DFT results

Experiment gives TiSi2 (Cmcm) a band gap of 0 eV (C49, metallic, no gap). With DFT (r2SCAN), we obtain for C49 TiSi2 a calculated E_gap of 0.00 eV.